Compound; Space group; Theory; Result
As2TeSe2; R3m, no. 160; r2SCAN+D4; E_form -0.07 eV/atom
Zn2InCrS5; Pc; r2SCAN+rVV10; E_compound − E_competing phases 49 meV atom⁻¹
Al5O3N3; Pmm2, no. 25; DFT (r2SCAN); calculated energy gap 4.16 eV
YHfSnN3; Pnma; r2SCAN+rVV10; atomic volume 15.6 Å^3/atom